{"formula": "Gd2NiRhB2N2", "sg": "P-4m2", "xc": "DFT-r2SCAN", "enthalpy of formation [eV atom⁻¹]": -1.22}
{"formula": "Ag8Ga", "sg": "I4/mmm", "xc": "DFT-r2SCAN", "bulk elastic modulus [GPa]": 102}
{"formula": "Cs2TlPdF6 (cesium thallium palladium fluoride)", "sg": "Fm-3m", "xc": "DFT-r2SCAN", "DOS at EF with SOC [per eV per atom]": 0.16}
{"formula": "BaIrZn2Ga", "sg": "P4/mmm", "xc": "DFT-r2SCAN", "ε′(633 nm)": 13, "optical dielectric constant (imaginary part, 633 nm)": 7.6}
{"formula": "NaTlGeO4", "sg": "Pnma", "xc": "DFT-r2SCAN", "average volume per atom [Å³/atom]": 13.6}
{"formula": "La8As3SeS4", "sg": "R-3m", "xc": "r²SCAN+rVV10", "DOS(EF) [per eV per atom]": 0.34}
{"formula": "C5H6CdCl3N3O2", "sg": "C2/c", "xc": "r²SCAN+rVV10", "mean atoms-in-molecules (AIM) charge on Cd [e]": 1.21, "mean atoms-in-molecules (AIM) charge on C [e]": 0.42, "mean atoms-in-molecules (AIM) charge on O [e]": -0.49, "mean atoms-in-molecules (AIM) charge on N [e]": -0.77, "mean atoms-in-molecules (AIM) charge on H [e]": 0.33, "mean atoms-in-molecules (AIM) charge on Cl [e]": -0.67}
{"formula": "ZnIn2CrCl6", "sg": "Cm", "xc": "r²SCAN+U+rVV10 shifted to the HSE06 gap", "direct absorption onset at α = 1 μm⁻¹ [eV]": 4.06, "calculated blueshift of the absorption onset from the bandgap [eV]": 0.78, "direct absorption onset at α = 10 μm⁻¹ [eV]": 5.12, "optical absorption coefficient for vertical transitions at a wavelength of 589 nm [per μm]": 0.00, "ideal solar cell efficiency η (thickness L = 0.5 μm, direct absorption) [%]": 0.6}
{"formula": "V5Pt", "sg": "C2/m", "xc": "DFT-r2SCAN", "dip position in the reflection spectrum [nm]": 480, "dip reflectance [%]": 55}
{"formula": "Ba3CaSb2O6", "sg": "P-3m1", "xc": "DFT-r2SCAN", "dip position in the reflection spectrum [nm]": 420, "dip reflectance [%]": 11}
{"formula": "HfCrAl", "sg": "Amm2", "xc": "DFT-r2SCAN", "mean atoms-in-molecules (AIM) basin volume for Hf [Å3]": 16.9, "mean atoms-in-molecules (AIM) basin volume for Cr [Å3]": 16.9, "mean atoms-in-molecules (AIM) basin volume for Al [Å3]": 17.0}
{"formula": "Ba3Pt4In7", "sg": "C2/m", "xc": "DFT-r2SCAN", "enthalpy of formation [eV atom⁻¹]": -0.71}
{"formula": "LiSrSeCl", "sg": "R-3m", "xc": "r²SCAN+rVV10", "average volume per atom [Å³/atom]": 25.4}
{"formula": "Ba2AlUS6 (barium aluminum uranium sulfide)", "sg": "Fm-3m", "xc": "DFT-r2SCAN", "mean atoms-in-molecules (AIM) basin volume for Ba [Å3]": 27.2, "mean atoms-in-molecules (AIM) basin volume for Al [Å3]": 4.5, "mean atoms-in-molecules (AIM) basin volume for U [Å3]": 17.5, "mean atoms-in-molecules (AIM) basin volume for S [Å3]": 28.1}
{"formula": "double perovskite strontium gadolinium tantalate", "xc": "DFT-r2SCAN", "EFG Vzz (Sr) [×10²¹ V/m²]": -4.86, "EFG asymmetry parameter η at the Sr site": 0.15, "absolute value of eQV_zz/h at the strontium nucleus [MHz]": 35.8, "highest NQR transition frequency for Sr [MHz]": 5.96, "EFG Vzz (Gd) [×10²¹ V/m²]": 3.59, "EFG asymmetry parameter η at the Gd site": 0.24}
{"formula": "CuAgAu2", "sg": "P4/mmm", "xc": "DFT-r2SCAN", "imaginary part of the dielectric constant due to interband transitions at 3 eV": 7.4, "imaginary part of the dielectric constant due to interband transitions at 5 eV": 4.6}
{"formula": "CuPdSnS4 (copper palladium tin sulfide)", "sg": "Imma", "xc": "DFT-r2SCAN", "DOS(EF) [per eV per atom]": 0.27}
{"formula": "CmTiO3", "sg": "Pnma", "xc": "r²SCAN+U", "average volume per atom [Å³/atom]": 12.2}
{"formula": "cubic PbVO3", "sg": "Pm-3m", "xc": "r²SCAN+U", "oxygen 2p occupation number per atom": 4.9, "occupied O 2p band centre relative to EF [eV]": -4.24}
{"formula": "Fe3V2W(PO4)6", "sg": "R3", "xc": "r²SCAN+U", "K/μ": 2.29, "compressional wave velocity [km s⁻¹]": 7.65, "shear wave velocity [km s⁻¹]": 4.02, "average sound velocity [km s⁻¹]": 4.50, "ΘD [K]": 580, "κph,min [W/(m·K)]": 1.6}
{"formula": "K2CuP2O7", "sg": "P-421m", "xc": "DFT-r2SCAN", "stiffness coefficient c11 [GPa]": 136, "stiffness coefficient c12 [GPa]": 48.9, "stiffness coefficient c13 [GPa]": 25.0, "stiffness coefficient c33 [GPa]": 59.0, "stiffness coefficient c44 [GPa]": 20.3, "stiffness coefficient c66 [GPa]": 46.2}
{"formula": "Ag2ZrSe3 (silver zirconium selenide)", "sg": "P1", "xc": "r²SCAN shifted to the HSE06 gap", "zero-frequency electronic refractive index": 3.23, "ε_inf": 10.4, "refractive index n (λ = 589 nm)": 4.26, "long-wavelength birefringence": 0.212, "double refraction for 589 nm light": 0.419, "direct absorption onset at α = 1 μm⁻¹ [eV]": 1.76}
{"formula": "NaTlAc2Te4 (sodium thallium actinium telluride)", "sg": "P2/m", "xc": "r²SCAN+rVV10", "formation energy relative to the convex hull [meV/atom]": 21, "cohesive energy [eV atom⁻¹]": 4.13, "crystal density [g/cc]": 6.46, "formation energy with SOC [eV atom⁻¹]": -1.457}
{"formula": "B2 PdIn", "xc": "DFT-r2SCAN", "dip position in the reflection spectrum [nm]": 600, "dip reflectance [%]": 39}